Computed values

[optB88-vdW//r2SCAN+rVV10] amorphous TiO2 with 4.1 OH per nm², tricarbonyl(1,3-cyclohexadiene)ruthenium adsorbed, 1.46 nm² cell (remark: not checked against measurements; one patch of a glass that a learned potential made): molecular adsorption energy (negative if bound) = -1.12 eV
[r2SCAN+rVV10] clean Cu(111), RuO4 adsorbed on a full inhibitor layer of iodoethane (bound by EtI → C2H5* + I*; 2.7 per nm²), less one molecule per cell,, 1.48 nm² cell (remark: not checked against measurements): molecular adsorption energy (negative if bound) = -3.74 eV
[r2SCAN+rVV10] bare Ru(0001), MoO2Cl2 adsorbed on a full inhibitor layer of trimethoxy(propyl)silane (bound by Si(nPr)(OMe)3 → SiC6H15O3* + ½ H2; 1.9 per nm²), 1.57 nm² cell (remark: not checked against measurements; it binds more strongly between the inhibitors; the adsorbed precursor is ionized, so this holds only at about one per cell): molecular adsorption energy (negative if bound) = -1.01 eV
[r2SCAN+rVV10] bare C54-phase TiSi₂(001), dicarbonyl(cyclopentadienyl)(ethyl)ruthenium adsorbed, 1.57 nm² cell (remark: not checked against measurements; includes a rearrangement of the surface; the adsorbed molecule has a nearly broken bond; the slab has a lower form): molecular adsorption energy (negative if bound) = -2.82 eV
[optB88-vdW//r2SCAN+rVV10] clean TiN (100) facet, MoO2Cl2 adsorbed on a full inhibitor layer of 1-hexyne (bound by BuCCH → C6H9* + ½ H2; 5.6 per nm²), 1.78 nm² cell (remark: not checked against measurements): molecular adsorption energy (negative if bound) = -0.60 eV
[HSE06-D3(BJ)//r2SCAN+rVV10] amorphous HfO₂ with 6.7 OH per 100 Å² of surface, (cyclopentadienyl)tris(dimethylamido)hafnium adsorbed on a full inhibitor layer of iodoethane (bound by EtI → C2H5* + I*; 1.7 per nm²), 1.19 nm² cell (remark: not checked against measurements; one patch of a glass that a learned potential made): molecular adsorption energy (negative if bound) = -1.17 eV
[rev-vdW-DF2//r2SCAN+rVV10] clean W(110), H2 adsorbed on a full inhibitor layer of butanethiol (bound by BuSH → C4H9* + S* + ½ H2; 2.7 per nm²), 1.48 nm² cell (remark: r2SCAN+rVV10 missed its lab check on layers' densities and losses): molecular adsorption energy (negative if bound) = -0.08 eV
[ωB97M-V//r2SCAN+rVV10] a-Si₃N₄ surface bearing 4.3 NH₂ groups and 4.3 NH groups per nm², tricarbonyl(cycloheptatriene)molybdenum adsorbed on a full inhibitor layer of acetic acid (bound by AcOH + NH2* → C2H3O2* + NH3; 4.3 per nm²), less one molecule per cell,, 1.16 nm² cell (remark: not checked against measurements; one patch of a glass that a learned potential made; the slab has a lower form): molecular adsorption energy (negative if bound) = -0.96 eV
[r2SCAN+rVV10] amorphous SiO₂ with 4.1 OH per 100 Å² of surface, tricarbonyl(trimethylenemethane)ruthenium adsorbed on a full inhibitor layer of CF3COOH (bound by CF3COOH + OH* → C2O2F3* + H2O; 3.4 per nm²), 1.45 nm² cell (remark: not checked against measurements; one patch of a glass that a learned potential made; the slab has a lower form): molecular adsorption energy (negative if bound) = -0.64 eV
[r2SCAN+rVV10] bare Mo(110), MoO2Cl2 adsorbed on a full inhibitor layer of benzotriazole (bound by benzotriazole → C6H5N3*; 2.0 per nm²), less one molecule per cell,, 1.54 nm² cell (remark: not checked against measurements): molecular adsorption energy (negative if bound) = -4.98 eV
[ωB97M-V//r2SCAN+rVV10] H-capped silicon (100)-(2×1) surface, one H on each atom of the dimers, dimethylbis(methylcyclopentadienyl)hafnium adsorbed, 1.18 nm² cell (remark: not checked against measurements; crowded by its periodic images): molecular adsorption energy (negative if bound) = -0.74 eV
[r2SCAN+rVV10] amorphous Al₂O₃ with 7.2 OH per 100 Å² of surface, MoOCl4 adsorbed, 1.11 nm² cell (remark: not checked against measurements; includes a surface proton's move; one patch of a glass that a learned potential made; the slab has a lower form): molecular adsorption energy (negative if bound) = -1.62 eV
[HSE06-D3(BJ)//r2SCAN+rVV10] AlN(0001), with NH2 on three in four of the top Al atoms and NH3 on the rest, butylphosphonic acid adsorbed, 1.00 nm² cell (remark: not checked against measurements; the polar slab has an unscreened field): molecular adsorption energy (negative if bound) = -1.07 eV
[r2SCAN+rVV10] hydroxylated m-ZrO₂(-111), bridging OH coverage 4.5 nm⁻², bis(ethylcyclopentadienyl)ruthenium adsorbed on a full inhibitor layer of bis(dimethylamino)dimethylsilane (bound by SiMe2(NMe2)2 + H* → SiC4H12N* + C2H7N; 2.3 per nm²), 1.33 nm² cell (remark: not checked against measurements; the reference layer relaxed to a lower form): molecular adsorption energy (negative if bound) = -0.58 eV
[HSE06-D3(BJ)//r2SCAN+rVV10] native oxide of molybdenum, modeled as amorphous MoO₃ with 4.1 OH per nm², MoO2Cl2 adsorbed on a full inhibitor layer of butanethiol (bound by BuSH + OH* → C4H9S* + H2O; 4.1 per nm²), less one molecule per cell,, 1.46 nm² cell (remark: not checked against measurements; one patch of a glass that a learned potential made): molecular adsorption energy (negative if bound) = -1.04 eV
[rev-vdW-DF2//r2SCAN+rVV10] Cu₂O(100) with 5.6 bridging OH/nm² (model of native copper oxide), H2O adsorbed on a full inhibitor layer of 3-hexyne (bound by hexyne + H* → C6H11*; 2.8 per nm²), 1.43 nm² cell (remark: r2SCAN+rVV10 missed its lab check on layers' densities and losses): molecular adsorption energy (negative if bound) = -0.48 eV